Calculated properties

GGA-PBEsol run on Cd3ZnSe3Te (Cm) finished: bulk modulus = 50 GPa
GGA-PBEsol run on tetragonal Fr2VOF5 (I4mm) finished: bulk modulus = 16 GPa
PET-OMat-S (machine-learned potential) run on orthorhombic CaMgS2 (Cmcm) (remark: doubtful: the cell is unstable against strain in DFT) finished: bulk modulus = 53 GPa
HSE run on tetragonal NbRhPtPd (I-4m2) finished: bulk modulus = 260 GPa
MACE-MPA-0 (machine-learned potential) run on trigonal Zr2C (P-3m1) finished: bulk modulus = 113 GPa
PET-MAD-S 1.6 (machine-learned potential) run on monoclinic Zr3Ga3Al (C2/m) finished: bulk modulus = 111 GPa
EAM (force field) run on orthorhombic Ta2Ni3PdAu2 (C222) finished: bulk modulus = 169 GPa
MACE-MPA-0 (machine-learned potential) run on monoclinic ordered In0.5Ga1.5NSb (Cm) finished: bulk modulus = 59 GPa
GGA-PBEsol run on orthorhombic MgPtPd4 (Cmmm) finished: bulk modulus = 182 GPa
GGA-PBEsol run on CsKSr2STe2 (Cm) finished: bulk modulus = 18 GPa
r²SCAN run on monoclinic ordered InTe0.75S0.25 (Pm) (remark: doubtful: it relaxed to a cell whose proportions differ from the given one's by over 8%) finished: bulk modulus = 21 GPa
r²SCAN run on tetragonal VMoFe2 (P4/mmm) finished: bulk modulus = 272 GPa
GGA-PBEsol run on hexagonal ordered Zr2CTe0.5Se0.5 (P-6m2) finished: bulk modulus = 157 GPa
r²SCAN run on monoclinic Pt2Ni3Si2 (C2/m) finished: bulk modulus = 224 GPa
DFT-LDA run on monoclinic ordered CuI2Br0.5Cl0.5 (Pm) finished: bulk modulus = 30 GPa
GGA-PBEsol run on Au5Ag4Zn (P4/mmm) finished: bulk modulus = 146 GPa